Computed values

nickel monoaluminide (Pm-3m, cubic), substrate-free layer, 1.86 nm thick, parallel to the (100) plane, 13-atomic-layer slab with two Al-terminated surfaces by RPBE on rescaled r²SCAN geometries (remark: this method missed its lab check on elements' work functions) → electron work function 3.85 eV
the reaction CH3CH2CH* → CH3CH2C* + H* on Mo(321) by optB88-vdW//rev-vdW-DF2 (remark: the same calculation in rev-vdW-DF2 missed its lab check) → activation energy from the adsorbed reactant 0.34 eV
gas-phase dissociative ionization e⁻ + InMe2(CH2tBu) → InMe2 + CH2tBu⁺ (rearranged) + 2 e⁻ by r²SCAN-D4//ωB97X-D3(BJ) (remark: not checked against measurements) → thermodynamic threshold (T = 0 K) 8.78 eV
zinc-blende InAs (F-43m), B on In's site, neutral, 1e20 defects/cm³ by r²SCAN + T-matrix and Boltzmann transport (remark: this method missed its lab check; the host's gap nearly or wholly closes in this functional) → average phonon-defect relaxation rate 1/τ at 0.5 THz, force-constant change only 0.072 ns⁻¹, average phonon-defect relaxation rate 1/τ at 1 THz, force-constant change only 2.6 ns⁻¹, average phonon-defect relaxation rate 1/τ at 1.5 THz, force-constant change only 32 ns⁻¹, average phonon-defect relaxation rate 1/τ at 2 THz, force-constant change only 73 ns⁻¹
gas-phase dissociation LaCl2(SMe) → LaCl(SMe) + Cl by PBE0-D3(BJ)//ωB97X-D3(BJ) (remark: not checked against measurements) → bond dissociation energy D_0 5.27 eV
interstitial Sn in amorphous AlN, εF = Eg/2, referenced to the VBM by PBEsol on r²SCAN geometries (remark: not checked against measurements; a learned potential made the glass) → equilibrium charge state 1 e
freestanding HfO2 membrane with (010) faces and 7 cation layers, derived from the polar oIII polymorph (Pca2_1), uncapped clean surfaces, c-axis polar by r²SCAN+rVV10 (remark: not checked against measurements) → average Bader charge on the cations of cation plane 7, counting from the surface of higher vacuum energy 2.59 e
clean α-Al2O3(0001) surface, band of the antisymmetric Al-O stretch of O bonded to three Al and Hf (mixed with the skeletal bend at Al bonded to six O; one mode per cell) at the reacting site after the step HfCl4 → HfCl3* + Cl*, lateral cell size 1.4 nm² by GGA-PBEsol (remark: not checked against measurements; the product may have lower forms) → IIR per cell (E ⊥ surface) 39 km/mol